First-principles data

- the reaction chd* → cyclo[CH2CHCHCHCHCH]* + H* on Ru(0001) precovered with 1.9 (Cp) per nm², 1.59 nm² cell, chd: 1,3-cyclohexadiene: harmonic transition-state theory on optB88-vdW//rev-vdW-DF2 (remark: the same calculation in rev-vdW-DF2 missed its lab check on clean surfaces' barriers; may be too fast, as any rise to the separated fragments isn't counted) log10 of the forward rate constant in s⁻¹ (200 °C) 12.1, log10 of the forward rate constant in s⁻¹ (300 °C) 12.3, log10 of the forward rate constant in s⁻¹ (400 °C) 12.4
- bond-breaking step CH₃CH(CH₃)OH* → CH₃CH(CH₃)O* + hydrogen adatom on molybdenum (110) with a preadsorbed (CH₃)₃CN density of 2.9 nm⁻², 1.75 nm² surface supercell: harmonic transition-state theory on optB88-vdW//rev-vdW-DF2 (remark: the same calculation in rev-vdW-DF2 missed its lab check on clean surfaces' barriers; may be too fast, as any rise to the separated fragments isn't counted) log10 of the forward rate constant in s⁻¹ (200 °C) 11.1, log10 of the forward rate constant in s⁻¹ (300 °C) 11.3, log10 of the forward rate constant in s⁻¹ (400 °C) 11.4
- elementary step CH₃CH(CH₃)OH* → CH₃C(CH₃)OH* + H* on Rh(111) precovered with 1.9 cyclopentadienyl groups per nm², 1.57 nm² surface supercell: harmonic transition-state theory on r2SCAN+rVV10//rev-vdW-DF2 (remark: the same calculation in rev-vdW-DF2 missed its lab check on clean surfaces' barriers; the slab's lower magnetic state isn't used; may be too fast, as any rise to the separated fragments isn't counted) log10 of the forward rate constant in s⁻¹ (200 °C) 6.2, log10 of the forward rate constant in s⁻¹ (300 °C) 7.4, log10 of the forward rate constant in s⁻¹ (400 °C) 8.3